Computed values

rhombohedral Ce2CoRu3 in R-3m, No. 166 | r2SCAN | reflectance at a wavelength of 450 nm 62 % | reflectance at a wavelength of 550 nm 65 % | reflectance at a wavelength of 633 nm 66 % | reflectance at a wavelength of 650 nm 66 %
monoclinic IrPdSb in P21/m, No. 11 | r2SCAN | reflectance at a wavelength of 450 nm 54 % | reflectance at a wavelength of 550 nm 57 % | reflectance at a wavelength of 633 nm 55 % | reflectance at a wavelength of 650 nm 56 %
ZrSi2-type HfGe2 | r2SCAN | reflectance at a wavelength of 450 nm 53 % | reflectance at a wavelength of 550 nm 56 % | reflectance at a wavelength of 633 nm 57 % | reflectance at a wavelength of 650 nm 58 %
monoclinic CaRh3 in C2/m, No. 12 | r2SCAN | reflectance at a wavelength of 450 nm 63 % | reflectance at a wavelength of 550 nm 67 % | reflectance at a wavelength of 633 nm 69 % | reflectance at a wavelength of 650 nm 69 %
In11Sn in P6/mmm | r2SCAN | reflectance at a wavelength of 450 nm 91 % | reflectance at a wavelength of 550 nm 91 % | reflectance at a wavelength of 633 nm 90 % | reflectance at a wavelength of 650 nm 90 %
orthorhombic TaNb5 in Cmmm, No. 65 | r2SCAN | reflectance at a wavelength of 450 nm 55 % | reflectance at a wavelength of 550 nm 51 % | reflectance at a wavelength of 633 nm 51 % | reflectance at a wavelength of 650 nm 53 %
CeFe2P2 in I4/mmm | r2SCAN | reflectance at a wavelength of 450 nm 43 % | reflectance at a wavelength of 550 nm 51 % | reflectance at a wavelength of 633 nm 54 % | reflectance at a wavelength of 650 nm 54 %
Fe3Co2 in P4/mmm | r2SCAN | reflectance at a wavelength of 450 nm 51 % | reflectance at a wavelength of 550 nm 52 % | reflectance at a wavelength of 633 nm 53 % | reflectance at a wavelength of 650 nm 53 %
Sr3Ni6Si2P4 in Immm | r2SCAN | reflectance at a wavelength of 450 nm 33 % | reflectance at a wavelength of 550 nm 46 % | reflectance at a wavelength of 633 nm 54 % | reflectance at a wavelength of 650 nm 56 %
rhombohedral ZnSiAs2 in R3m, No. 160 | r2SCAN | reflectance at a wavelength of 450 nm 36 % | reflectance at a wavelength of 550 nm 33 % | reflectance at a wavelength of 633 nm 31 % | reflectance at a wavelength of 650 nm 31 %
orthorhombic Ba3Pd2In9 in Immm, No. 71 | r2SCAN | reflectance at a wavelength of 450 nm 55 % | reflectance at a wavelength of 550 nm 57 % | reflectance at a wavelength of 633 nm 57 % | reflectance at a wavelength of 650 nm 58 %
Ta5RhIr4 in P4/mmm | r2SCAN | reflectance at a wavelength of 450 nm 56 % | reflectance at a wavelength of 550 nm 51 % | reflectance at a wavelength of 633 nm 43 % | reflectance at a wavelength of 650 nm 42 %
La8RhAg2 in C2/m | r2SCAN | reflectance at a wavelength of 450 nm 57 % | reflectance at a wavelength of 550 nm 64 % | reflectance at a wavelength of 633 nm 66 % | reflectance at a wavelength of 650 nm 67 %
La2NiPd3As4 in P-4m2 | r2SCAN | reflectance at a wavelength of 450 nm 45 % | reflectance at a wavelength of 550 nm 45 % | reflectance at a wavelength of 633 nm 43 % | reflectance at a wavelength of 650 nm 43 %
orthorhombic NaBiSn2S4 in Fmm2, No. 42 | r2SCAN | reflectance at a wavelength of 450 nm 46 % | reflectance at a wavelength of 550 nm 43 % | reflectance at a wavelength of 633 nm 41 % | reflectance at a wavelength of 650 nm 41 %
tetragonal Sc2ZrZn in P4/mmm, No. 123 | r2SCAN | reflectance at a wavelength of 450 nm 50 % | reflectance at a wavelength of 550 nm 53 % | reflectance at a wavelength of 633 nm 49 % | reflectance at a wavelength of 650 nm 49 %